compound & symmetry & system & method & computed electronic band gap [eV] & lab value \\
\hline
Ga$_{2}$O$_{3}$ & #62 & +2.25% uniaxial strain along [100], other dimensions held & rev-vdW-DF2 & 1.3 & unstrained Ga2O3 (C2/m): band gap = 4.9 eV (bulk) \\
LiRhSe2 & P-3m1 & at 4 GPa & hybrid DFT (HSE06) & 1.2 & - \\
NiLaO$_{6}$I & #149 & - & mBEEF & 2.4 & - \\
TaNbVN3 & P3m1 & +0.5% biaxial strain in the (0001) plane & hybrid DFT (HSE06) & 0.0 & - \\
C$_{4}$H$_{10}$Cl$_{2}$N$_{10}$Zn & #15 & at 8 GPa & rVV10 & 4.2 & - \\
CdS & #186 & - & DFT-PBEsol & 1.0 & CdS (hexagonal): band gap = 2.5 eV (direct, bulk) \\
BiInSnTe$_{4}$ & - & freestanding sheet & GW (G₀W₀@PBE) & 0.6 & - \\
CaRbCsH$_{4}$ & #63 & - & DFT-PBEsol & 2.9 & - \\
Au$_{8}$TaHf$_{3}$ & #71 & - & DFT (LDA) & 0.0 & - \\
γ′-Co$_{3}$Nb & - & -0.8% uniaxial strain along [001] & DFT-PBEsol & 0.0 & - \\
CdI$_{2}$ & #166 & - & DFT (LDA) & 2.0 & CdI2 (hexagonal): band gap = 3.47 eV \\
Sn$_{2}$ZrS$_{2}$Se$_{4}$ & #8 & at 2 GPa & ωB97X & 5.1 & - \\